{"formula": "TiSiC2", "sg": "R3m", "xc": "SevenNet-l3i5 (machine-learned potential)", "ΔEf [eV/atom]": -0.1}